Compound & Space group & System & Functional & Calculated band-gap energy [eV] \\
\hline
orthorhombic CLi (010) & Immm & 9.6 Å film & DFT (r2SCAN) & 3.30 \\
B1 CZr (001) & - & 9.4 Å film & RPBE & 0.00 \\